Computed values

Task: estimate the r2SCAN+rVV10 result for a film of molybdenum (110) on beryllium telluride (110) (remark: this method failed a lab check: work of separation).
Answer: interfacial work of separation 2.10 J m⁻²

Task: estimate the r2SCAN+rVV10 result for a film of potassium tantalate (110) on lead sesquioxide (100).
Answer: interfacial work of separation 0.793 J m⁻², closest atomic contact across the interface 2.40 Å and interface dipole 0.0839 eV

Q: What does r2SCAN give for the InGaAs2 (001)–erbium interface?
A: The interfacial energy γ is -3.10 J m⁻².

Task: estimate the r2SCAN+rVV10 result for a film of AlInAs2 (100) [zincblende (110)] on ScAlN2 (110) [wurtzite (10-10)], fit 4.
Answer: interfacial work of separation 1.50 J m⁻², closest atomic contact across the interface 1.86 Å and interface dipole 2.17 eV

Task: estimate the r2SCAN+rVV10 result for a film of Pd7Se4 (010) on hexagonal boron nitride (0001) (remark: this method failed a lab check: work of separation).
Answer: interfacial work of separation 0.546 J m⁻²

Q: What does r2SCAN+rVV10 with HSE06 band edges give for copper (110) on an aluminum arsenide (110) substrate, fit 2 (remark: this method failed a lab check: a barrier's change between two metals on one substrate)?
A: The φBn is 1.05 eV and the φBp is 0.932 eV.

Q: What does r2SCAN+rVV10 give for the osmium (0001)–zirconium carbide (001) interface?
A: The interfacial work of separation is 3.34 J m⁻², the adhesion energy Wad (capped at twice the metal's surface energy) is 3.34 J m⁻², the Young contact angle θY is 94.7 deg and the interfacial distance is 1.54 Å.

Q: What does r2SCAN+rVV10 give for I4/mmm Ca4Sb2O(001) on Fd-3m Si(111)?
A: The closest atomic contact across the interface is 2.73 Å.

Q: What does r2SCAN with HSE06 band edges give for the amorphous alumina/Lu3Al interface (remark: a learned potential made the glass; doubtful)?
A: The φBp is 4.91 eV.

Q: What does r2SCAN+rVV10 give for a film of ErMg (110) on tetragonal lead titanate (100)?
A: The closest atomic contact across the interface is 2.02 Å and the interface dipole is 0.142 eV.

Q: What does r2SCAN+rVV10 with HSE06 band edges give for sodium yttrium sulfide (0001) deposited on yttrium phosphate (100)?
A: The VBO (NaYS2 relative to YPO4) is 4.33 eV and the CBO (NaYS2 relative to YPO4) is -0.355 eV.

Task: estimate the dielectric-dependent PBE0 result for the interface between amorphous NbTaO5 and 4H-SiC (remark: a learned potential made the glass).
Answer: computed band gap of the dielectric 5.09 eV

Task: estimate the r2SCAN result for hexagonal V3GaC2 in P6_3/mmc.
Answer: V/N 11 Å³ per atom

Task: estimate the r2SCAN+rVV10 result for TiN(001) on BaO-ended BaZrO3(001) (cubic perovskite structure) (remark: this method failed a lab check: a work of adhesion's change between two substrates).
Answer: interfacial work of separation 0.650 J m⁻², adhesion energy Wad (capped at twice the metal's surface energy) 0.652 J m⁻² and Young contact angle θY 129 deg

Q: What does r2SCAN+rVV10 give for a film of Cu2MgSiSe4 (010) on calcium iodide (0001)?
A: The interfacial work of separation is 0.189 J m⁻², the closest atomic contact across the interface is 3.78 Å and the interface dipole is 0.116 eV.

Q: What does r2SCAN+rVV10 give for a film of gallium germanium telluride (0001) on tetragonal barium titanate (100)?
A: The interfacial work of separation is 0.344 J m⁻², the closest atomic contact across the interface is 3.21 Å and the interface dipole is -0.232 eV.

Q: What does r2SCAN+rVV10 give for a film of PdCoO2 (01-12) on zinc-blende boron nitride (110)?
A: The closest atomic contact across the interface is 1.48 Å and the interface dipole is -0.649 eV.

Task: estimate the r2SCAN result for the tetragonal YCu2Ge2(112) surface in I4/mmm.
Answer: surface energy σ 1.3 J m⁻²

Q: What does r2SCAN+rVV10 give for a film of gallium antimonide (110) on germanium monosulfide (001), fit 2?
A: The interfacial work of separation is 0.371 J m⁻², the closest atomic contact across the interface is 2.49 Å and the interface dipole is -0.257 eV.

Task: estimate the r2SCAN result for the tetragonal LiCu3(213) surface in I4/mmm.
Answer: work function φ 3.7 eV

Q: What does r2SCAN+rVV10 give for P42/mnm RuO2(100) on F-43m ZnS(110)?
A: The closest atomic contact across the interface is 1.97 Å and the interface dipole is 0.183 eV.

Task: estimate the r2SCAN with HSE06 band edges result for the zinc sulfide (110)–molybdenum mononitride interface (remark: this method failed a lab check: a barrier's change between two contacts on one III–V crystal; this method failed a lab check: a barrier's change between two nitrides or other such compounds on Si or Ge).
Answer: φBn 1.36 eV and φBp 2.00 eV

Task: estimate the r2SCAN result for Ruddlesden-Popper Ba2ZrO4 in I4/mmm.
Answer: magnetic moment 0.0 Bohr magnetons per atom

Q: What does r2SCAN+rVV10 with HSE06 band edges give for magnesium fluoride (110) deposited on silver(III) oxide (110)?
A: The VBO (MgF2 relative to Ag2O3) is -2.89 eV and the CBO (MgF2 relative to Ag2O3) is 5.04 eV.

Q: What does r2SCAN+rVV10 with HSE06 band edges give for lanthanum chromite (001) deposited on rhombohedral lanthanum aluminate (10-14)?
A: The VBO (LaCrO3 relative to LaAlO3) is 0.865 eV and the CBO (LaCrO3 relative to LaAlO3) is 0.0283 eV.

Task: estimate the r2SCAN+rVV10 with HSE06 band edges result for C2/c Al2Ge2O7(11-1) on I-42d CuGaS2(103).
Answer: VBO (Al2Ge2O7 relative to CuGaS2) -3.02 eV and CBO (Al2Ge2O7 relative to CuGaS2) 0.457 eV

Task: estimate the r2SCAN+rVV10 result for Cr(110) on HfO2(001) (tetragonal zirconia structure).
Answer: interfacial distance 1.62 Å

Task: estimate the r2SCAN+rVV10 result for a film of iridium (111) on calcium iodide (0001).
Answer: closest atomic contact across the interface 3.36 Å and interface dipole 0.991 eV

Task: estimate the r2SCAN+rVV10 with HSE06 band edges result for Nb(110) on TiO2-ended BaTiO3(001) (cubic perovskite structure).
Answer: φBn 0.0845 eV

Q: What does r2SCAN+rVV10 with HSE06 band edges give for BiOCl on phosphorene (remark: this method failed a lab check: barrier for holes)?
A: The VBO (phosphorene relative to BiOCl) is 2.78 eV.

Task: estimate the r2SCAN+rVV10 result for Pm-3n Mo3Ga(100) on R-3c AlF3(01-12).
Answer: closest atomic contact across the interface 2.26 Å and interface dipole 0.0546 eV

Q: What does r2SCAN+rVV10 give for a film of Cu15Si4 (110) on CuAu3 (110)?
A: The interfacial work of separation is 2.88 J m⁻², the closest atomic contact across the interface is 2.32 Å and the Φ(Cu15Si4) − Φ(CuAu3) is -0.269 eV.